First-principles data

Ba2ZnAsN (space group P21/m), at 600 K by r²SCAN+rVV10 => size of cubic forces relative to harmonic forces in per cent for classical thermal motion 30, percentage contribution of four-phonon processes to the scattering of heat-carrying phonons 13, off-diagonal contribution to lattice thermal conductivity in percent 12